Formula, Symmetry, Case, Theory, Remark, Result
InGa2Al2N5, Cm, +1.6% uniaxial strain along [001], GGA-PBEsol, -, strain energy Es 1.365 meV per atom; axial stress under uniaxial loading (tensile positive) 2.443 GPa
CdFeSe2, "Cm, no. 8", under +4.5% shear between [001] and [010], SevenNet-0 (machine-learned potential), doubtful, strain energy Es 1.818 meV per atom; shear component of the stress tensor 0.550 GPa
Zr2GaBi, Amm2, +1.5% shear strain between [001] and [010], PET-MAD-S 1.6 (machine-learned potential), -, strain energy Es 0.666 meV per atom; shear component of the stress tensor 0.573 GPa
CuAu-I Ga0.5Al0.5As, -, -2% equibiaxial strain in (001), SCAN, -, strain energy Es 7.322 meV per atom; mean biaxial stress (tension positive) -2.602 GPa
ordered W0.5Mo0.5S2, -, "nanosheet, isotropic in-plane strain of +1%", Stillinger-Weber (force field), -, strain energy Es 2.502 meV per atom; mean in-plane 2D stress (positive = tensile) 1.384 N/m
HfWO5, "Pmn2_1, no. 31", -1.5% uniaxial strain parallel to [100], GGA-PBEsol, -, strain energy Es 2.672 meV per atom; axial stress under uniaxial loading (tensile positive) -3.861 GPa
TiBiFe2O6, "R3, no. 146", +3% equibiaxial strain in (0001), GGA-PBEsol, doubtful, strain energy Es 14.98 meV per atom
NiCu3, Pmmm, -2.4% biaxial strain in the (001) plane, MEAM (force field), -, strain energy Es 11.90 meV per atom; mean biaxial stress (tension positive) -6.952 GPa
ZnSnF6, "Pm, no. 6", -1% equibiaxial strain in (100), SevenNet-0+D3(BJ) (machine-learned potential), -, strain energy Es 0.804 meV per atom; mean biaxial stress (tension positive) -1.012 GPa
CuInTe2, I-42d, +0.75% biaxial strain in the (110) plane, GGA-PBE, -, strain energy Es 0.804 meV per atom; mean biaxial stress (tension positive) 0.586 GPa
ordered Sn1.5GeSi0.5N4, "Pm, no. 6", "+2% biaxial strain in (001), no Poisson relaxation", PET-OMat-S (machine-learned potential), -, strain energy Es 11.24 meV per atom; mean biaxial stress (tension positive) 5.969 GPa
hexagonal CsMgCl3, "P6_3/mmc, no. 194", "-4.5% biaxial strain in (0001), no Poisson relaxation", GGA-PBE, -, strain energy Es 16.88 meV per atom; mean biaxial stress (tension positive) -2.005 GPa
HfSe2, "P2_1/c, no. 14", "+2% biaxial strain in (100), no Poisson relaxation", PET-OMAD-S (machine-learned potential), -, strain energy Es 8.789 meV per atom; mean biaxial stress (tension positive) 3.011 GPa
Ti3Nb2N5, "Immm, no. 71", +2% equibiaxial strain in (001), PET-MAD-S 1.6 (machine-learned potential), -, strain energy Es 10.87 meV per atom; mean biaxial stress (tension positive) 8.439 GPa
Ge3Si, P3m1, +0.75% biaxial strain in the (0001) plane, PET-OMat-S (machine-learned potential), -, strain energy Es 1.263 meV per atom; mean biaxial stress (tension positive) 1.163 GPa
Mn2GaAl2Ge, "P4mm, no. 99", -1.6% equibiaxial strain in (001), GGA-PBE, doubtful, strain energy Es 6.061 meV per atom
wurtzite GaN, -, +1% equibiaxial strain in (0001), Tersoff (force field), -, strain energy Es 2.958 meV per atom; mean biaxial stress (tension positive) 4.117 GPa
ordered Mg2Ge0.5Si0.5O4, "P3m1, no. 156", +3% equibiaxial strain in (0001), MACE-MPA-0 (machine-learned potential), -, strain energy Es 11.85 meV per atom; mean biaxial stress (tension positive) 5.407 GPa
YGe2SbTe5, "P3m1, no. 156", "+2.4% strain along the [0001] axis, no transverse cell relaxation", rev-vdW-DF2, -, strain energy Es 3.148 meV per atom; axial stress under uniaxial loading (tensile positive) 1.333 GPa
zincblende CdTe, -, -2.4% uniaxial strain parallel to [111], bond-order (force field), -, strain energy Es 3.092 meV per atom; axial stress under uniaxial loading (tensile positive) -1.196 GPa
ordered Si0.5Ge0.5, "P3m1, no. 156", +3.6% uniaxial strain parallel to [11-20], GGA-PBE, -, strain energy Es 11.72 meV per atom; axial stress under uniaxial loading (tensile positive) 4.517 GPa
ordered SnS1.25Se0.75, "Cm, no. 8", "-2.4% biaxial strain in (001), no Poisson relaxation", GGA-PBEsol, -, strain energy Es 9.933 meV per atom; mean biaxial stress (tension positive) -2.816 GPa
3R-MoS2, -, +0.5% equibiaxial strain in (0001), PET-MAD-S 1.6+D3(BJ) (machine-learned potential), -, strain energy Es 0.866 meV per atom; mean biaxial stress (tension positive) 1.512 GPa
ordered Ta0.25Nb0.75Co2, "P-4m2, no. 115", -2% equibiaxial strain in (001), MACE-MPA-0 (machine-learned potential), -, strain energy Es 9.474 meV per atom; mean biaxial stress (tension positive) -6.111 GPa